DFT results

β-Si3N4, H–C complex (H(i)–C(N)), at the N site with 3 Si neighbors (average distance 1.74 Å), spin moment 1 μB in the -1 charge state and 0 μB in the -2 charge state, with the -2 charge state in a metastable structure by HISS (remark: one charge is never the lowest (negative U); the pair isn't bound at some charges; such barriers missed their lab check, and real ones can be far lower) => classical e⁻ capture barrier (CCD curve crossing, q_initial = -1) 0.24 eV, ΔEb for e⁻ capture (Marcus), initial charge state -1 0.22 eV